First-principles data

MS-B86bl run on Sc3HfC2Sb2 [P3m1], Lu substituting for Sc (site 2 of 3), 1 in 12 (remark: doubtful: it includes the strain energy of another functional's geometry) finished: substitution energy = 0.22 eV
r2SCAN meta-GGA run on HfO₆Sr₂Ti [C2/m], vanadium atom occupying a titanium lattice site, site fraction 1/4 finished: calculated energy gap between occupied and unoccupied states = 0.744 eV
r2SCAN meta-GGA run on LaAg3Al [I4mm], Ge substituting for Al, 1 in 5 finished: a = 4.594 Å, lattice constant c = 10.42 Å, mean dopant–neighbour distance over the 5 closest atoms = 2.672 Å, change in average atomic volume = 0.083 %
r2SCAN meta-GGA run on Hf₂IrPd [Cmcm] finished: average volume per atom = 18.3 Å³ per atom
HSE06 hybrid DFT run on CuPdSn₂ [P3̄m1], neutral copper on the palladium site (Cu_Pd), 36-site supercell finished: D(E) averaged from about 0.4 eV below to about 0.4 eV above EF = 0.286 states/eV per atom
r2SCAN meta-GGA run on MgSe₂Te₄Zn₅ [P3m1], neutral vacant selenium site (Va_Se) (site 2 of 2), 36-site supercell finished: calculated widest band gap in the vicinity of the Fermi level = 1.527 eV, calculated energy gap between occupied and unoccupied states = 1.527 eV
HSE12 run on As₂AuCs₅ (112̄0) surface [R3̄m], 15.3 Å slab finished: calculated lowest direct bandgap = 0.736 eV
r2SCAN meta-GGA run on PdAl5 [I4/mcm], neutral N interstitial, 48-atom cell finished: D(E) averaged from about 0.4 eV below to about 0.4 eV above EF = 0.242 states/eV per atom
r2SCAN meta-GGA run on AlIn₂Sb₃ (010) surface [Imm2], 13.6 Å slab finished: mean nearest-neighbour (NN) spacing = 2.735 Å, slab thickness between the outermost nuclei = 11.76 Å, minimum nearest-neighbour distance = 2.683 Å
HSE06 hybrid DFT run on AsBiHg [P3m1] finished: calculated bandgap energy = 0.00 eV
HISS run on HgNaPS₄ (100) surface [I4̄], 15.9 Å slab (remark: doubtful: the cells may differ in a second way, such as a distortion that only some of them made, so their differences needn't come from the stated change) finished: calculated bandgap energy = 3.79 eV
r2SCAN meta-GGA run on HfV6Ge6 [P6/mmm], Mo substituting for V, 1 in 18 (remark: doubtful) finished: substitution energy = 0.59 eV